In on Si's site near the interface of amorphous SiO2 on amorphous InGaZnO4 (5.8 Å into the amorphous SiO2 from interface 2, at a site bonded to 4 O) was studied in HSE (remark: one site in one model; involves a charge at which the stack's own anions bond to each other; not converged with the cell's size; this method missed its lab check; includes rebonding), where its Franck–Condon (vertical) transition level from charge +2 to +1, above Ev of a-InGaZnO4 equals 3.06 eV, its Franck-Condon shift in the final state of the +2 → +1 charge transition equals 1.71 eV and its ΔQ (+2/+1) equals 7.6 amu^½ Å. Within r²SCAN+rVV10, the band of the rock of CH3 bonded to N (the 3rd highest in wavenumber of 4 such; one mode per cell) at the reacting site after the step SiMe3(NMe2) → SiMe3* + NMe2* on pristine Mo(110) slab (computational cell 1.1 nm² in area) (remark: not checked against measurements; the product may have lower forms) is found to have an IR intensity per cell with the field normal to the surface of 0.0 km/mol. Within RPBE, Zr substituting for Cu at the (101)[010] symmetric tilt grain boundary in θ-CuAl2 (one solute atom per 0.92 nm²) (remark: not checked against measurements; a lower structure of the clean boundary exists; a lower, rearranged form isn't counted; may depend strongly on the coverage) is found to have a Rice-Wang ΔW_sep per solute, most favorable free-surface site on either side of the fracture (< 0 embrittling) of -0.28 eV. rock-salt GaN co-doped with 4.17 at.% Sr and 4.17 at.% Hf (cation basis) (zero stress, one Ga44Sr2Hf2N48 special quasirandom structure (SQS)) was studied in r²SCAN+rVV10, where its effective coordination number of Ga equals 5.7, its average bond length lav of Ga equals 2.112 Å, its effective coordination number of Hf equals 6.0, its average bond length lav of Hf equals 2.185 Å, its effective coordination number of Sr equals 6.0 and its average bond length lav of Sr equals 2.385 Å. An In atom (bonded to 5 O; 3.68 Å from the defect) at interstitial H (charge +1; as a hydroxyl; nearest metals In at 2.6 Å, Zn at 2.6 Å, In at 2.7 Å, In at 2.7 Å and In at 3.0 Å) in non-crystalline In-Zn oxide of metal composition In:Zn = 2:1 was studied in r²SCAN (remark: not checked against measurements; a learned potential made the glass; includes a lasting rearrangement of the glass; without the cell's charged background, about 0.2 eV higher per unit of positive charge; with the core hole its sign may differ), where its initial-state indium 1s core-electron binding energy minus its mean value in the film without defects equals -0.30 eV and its initial-state In 1s core-level binding energy shift relative to the same atom in the defect-free structure equals -0.06 eV. An O atom (neighbours Ga at 1.86 Å (which has 4 O), Zn at 1.97 Å (4 O), In at 2.15 Å (5 O), Zn at 2.31 Å (5 O)) in amorphous mixed oxide of indium, gallium and zinc in the atomic proportions 1:1:2 (no defects, quench #5, broadening = 1 eV, energy calibrated to expt. ZnO peak) was studied in LAK with a full core hole on r²SCAN geometries (remark: such values missed their lab check; a learned potential made the glass), where its photon energy at which the O K-edge absorption cross section first reaches 0.25 Mb equals 532.16 eV, its O K-edge absorption centroid position in the 528–548 eV window equals 538.54 eV, its energy position of peak 1 of 2 in the O K-edge X-ray absorption near-edge structure equals 534.2 eV and its hν at the 2nd of 2 O K-edge absorption maxima equals 537.1 eV. SiH2I2 adsorbed on Si-terminated PtSi(011) (axes b < a < c) carrying 10.1 preadsorbed F per nm² (slab area 1.58 × 10⁻¹⁴ cm² per cell) was studied in r²SCAN+rVV10//rev-vdW-DF2 (remark: the same calculation in rev-vdW-DF2 missed its lab check on clean surfaces; the surface itself rearranges; the layer rearranges into a lower form than its reference; an adsorbed state may be short-lived; it may split as it lands; the layer has a lower arrangement that the search missed; may include a further rebuilding of the surface; it binds differently on the clean surface), where its coverage-induced change in adsorption energy from the clean surface (positive if weaker) equals 0.17 eV. Within transition-state theory on r²SCAN+rVV10, a single zirconium atom on the (111) face of iridium (remark: this method missed its lab check on barriers) is found to have a per-path rate constant for hopping in the lowest-barrier direction at 25 °C of 390000 s⁻¹, a per-path rate constant for hopping in the lowest-barrier direction at 100 °C of 9.1e+06 s⁻¹, a per-path rate constant for hopping in the lowest-barrier direction at 250 °C of 3.3e+08 s⁻¹ and a per-path rate constant for hopping in the lowest-barrier direction at 400 °C of 2.5e+09 s⁻¹. Within r²SCAN+rVV10, a shorted capacitor of polar (Pca21) Hf0.5Zr0.5O2 (001) between RuAl(110) electrodes (8 cation planes thick, ordered alloy, CsCl-type RuAl strained to fit the film, abrupt single-domain model, polarization counted from cubic fluorite, with 1/2 O removed for each outermost cation at its top interface, at the top electrode) (remark: this method missed its lab check; includes any change in the interface's bonding) is found to have a ferroelectric modulation of the electron barrier height (polarisation away from minus towards the electrode) of -0.21 eV and an effective screening length of -0.016 Å. Within harmonic transition-state theory on optB88-vdW//rev-vdW-DF2, WOF4* → WOF3* + F* on Si-terminated tetragonal WSi2(112) with 14.5 F/nm² preadsorbed (slab area 1.24 × 10⁻¹⁴ cm² per cell) (remark: the same calculation in rev-vdW-DF2 missed its lab check on clean surfaces' barriers; the layer has a lower arrangement that the search missed; the surface itself rearranges; the layer rearranges into a higher form than its reference, and a lower one may exist; may include a further rebuilding of the surface; may be too fast, as any rise to the separated fragments isn't counted) is found to have a log10 of the reactive sticking probability at 300 °C, assuming no blocking by the layer of -16.6. the transition state for the gas-phase protolysis reaction SiH2FN(CH3)2 + HF → SiHF2N(CH3)2 + H2 (reaction path with 2S+1 = 1) was studied in ωB97X-D3(BJ), where its Si···H separation in the bond undergoing cleavage equals 1.69 Å, its Si-H Mayer bond order (breaking bond) equals 0.49, its H···F separation in the bond undergoing cleavage equals 1.20 Å, its H-F Mayer bond order (breaking bond) equals 0.36, its forming Si–F bond length equals 1.98 Å and its Mayer bond order of the developing silicon–fluorine bond equals 0.49. one Zr atom on free-standing monolayer 1H-MoSe2 with a vacancy of one Mo and three of its Se neighbours (cut from the upper face) (where it lands from above, in a periodic sheet of 77 atoms) was studied in r²SCAN+rVV10, where its HOMO level, with the atom-side vacuum level as zero equals -5.37 eV and its E_LUMO vs. vacuum level on the side with the atom equals -4.85 eV.